DFT results

According to transition-state theory on rev-vdW-DF2//r²SCAN+rVV10, the reaction OH* + phenol → OPh* + H2O on non-crystalline SiO2 with 4.1 surface OH groups per square nanometer (1.45 nm² cell, gas at 10 Pa) (remark: not checked against measurements; one patch of a glass that a learned potential made; the slab has a lower form) has a k_B T² d ln k_des/dT for the gaseous product at 250 °C of 0.42 eV and a log10 of the desorption rate constant of the gaseous product in s⁻¹ at 250 °C of 11.6.